Simulation summary

When Zr2Rh2Cu2InAl in P-4m2 is calculated with r²SCAN, the interband ε2 (0.5 eV) is 37, the interband ε2 (0.75 eV) is 13, the interband ε2 (1 eV) is 29, the interband ε2 (1.25 eV) is 31, the interband ε2 (1.5 eV) is 16 and the interband ε2 (2 eV) is 10.